Ga4Al4P5As3 [Pmm2]
functional: r2SCANh
theoretical maximum bandgap in the neighbourhood of the Fermi energy: 2.212 eV
theoretical HOMO-LUMO energy gap ΔEHL: 2.212 eV

titanite-type CaGe2O5 [C2/c], magnesium atom occupying a germanium lattice site (MgGe) (4-fold site), 25% Mg substitution
functional: HSE06 hybrid DFT
theoretical maximum bandgap in the neighbourhood of the Fermi energy: 2.182 eV
theoretical HOMO-LUMO energy gap ΔEHL: 1.310 eV
total spin magnetic moment of the cell: 2 μ_B
largest atomic spin magnetic moment: 0.687 μ_B